Computed values

crystal  symmetry  case  theory  minimum C-N bond distance at the defect site [Å]  net μ_spin [μB]
beta-Si3N4  P63/m  Al on Si's site next to C on Si's site, charge -1, Cs symmetry  r²SCAN  1.449  0